Calculated properties

## BiInRb2BrCl5 in P1
DFT-r2SCAN results
formation energy per atom: -1.56 eV atom⁻¹

## LaSi2TaO8 in I-4m2
DFT-r2SCAN results
formation energy per atom: -3.08 eV atom⁻¹

## Mo2W2Te7Se in Pm
rVV10 results
formation energy per atom: -0.12 eV atom⁻¹

## Au2AgCaBa in I-4m2
r2SCAN-L results
remark: doubtful: it includes the strain energy of another functional's geometry
formation energy per atom: -0.63 eV atom⁻¹

## Li2KAs in Pmmn
DFT-PBEsol results
formation energy per atom: -0.59 eV atom⁻¹

## AgCaSrBa2 in P4/mmm
DFT-PBEsol results
formation energy per atom: -0.05 eV atom⁻¹

## AlNiSb in F-43m
DFT-r2SCAN results
formation energy per atom: -0.36 eV atom⁻¹

## Zr3S2Se4 in P3m1
rVV10 results
formation energy per atom: -1.44 eV atom⁻¹

## Ga3PdIr2 in P4/mmm
DFT-HSE06 results
remark: doubtful: it includes the strain energy of another functional's geometry
formation energy per atom: -0.64 eV atom⁻¹

## ordered Zr0.5Hf0.5Ru in Fm-3m
DFT-HSE06 results
formation energy per atom: -0.95 eV atom⁻¹

## Ag4SnSb in P4/mmm
AM05 results
formation energy per atom: 0.03 eV atom⁻¹

## ordered AlP0.25As0.75 in R3m
MS-PBEl results
formation energy per atom: -0.59 eV atom⁻¹

## Ga2NiPd in P4/mmm
vdW-DF-cx results
remark: doubtful: it includes the strain energy of another functional's geometry
formation energy per atom: -0.49 eV atom⁻¹

## VIr in P21/m
SOGGA11 results
formation energy per atom: -0.55 eV atom⁻¹

## Cu2Ni3Ti in P4/mmm
DFT-PBEsol results
formation energy per atom: -0.19 eV atom⁻¹

## BaCsCO3F in P-6m2
DFT (LDA) results
remark: doubtful: it includes the strain energy of another functional's geometry
formation energy per atom: -2.64 eV atom⁻¹

## NiAlP in I4/mmm
r2SCAN+rVV10 results
formation energy per atom: -0.40 eV atom⁻¹

## ZnPtBa2N in P4/mmm
SevenNet-l3i5 (machine-learned potential) results
formation energy per atom: -0.50 eV atom⁻¹

## LuYAt6 in Amm2
rev-vdW-DF2 results
remark: doubtful: it includes the strain energy of another functional's geometry
formation energy per atom: -1.30 eV atom⁻¹

## HgMgSeTe in Cm
WC results
remark: doubtful: it includes the strain energy of another functional's geometry
formation energy per atom: -0.57 eV atom⁻¹

## CuAuTiMg in F-43m
r2SCAN+SOC results
formation energy per atom: -0.33 eV atom⁻¹

## MgSrO2 in I41/amd
r2SCAN+D3(BJ) results
formation energy per atom: -2.81 eV atom⁻¹

## GaInZnSe3Te in P1
DFT-r2SCAN results
formation energy per atom: -0.68 eV atom⁻¹

## Ga2In2SSe3 in Pm
r2SCAN+rVV10 results
remark: doubtful: it includes the strain energy of another functional's geometry
formation energy per atom: -0.67 eV atom⁻¹